Simulation summary

Within HSE06@PBE, Rb4PtPdF12 (space group R-3m) (at 6 GPa) is found to have a calculated electronic band gap of 3.74 eV. C1 N1 Nb1 Ta1 (space group P3m1) (uniaxial [0001] strain of -2.4%) was studied in RPBE, where its N(E) within ~0.2 eV of E_F equals 0.492 states/eV per atom and its average band velocity magnitude at E_F equals 3.861 10⁵ m/s. Within DFT-PBE, Pb4 S2 Se1 Te1 (space group Pmm2) (remark: doubtful: the gap is so narrow that the bands may be inverted) is found to have an effective mass of electrons of 0.18 m_e. Within PET-OMat-S (machine-learned potential), spinel nickel orthogermanate (+1.6% (001) biaxial strain) is found to have an energy difference ΔE with respect to the unstrained lattice of 4.174 meV per atom and a mean in-plane stress σ_∥ (positive = tensile) of 4.006 GPa.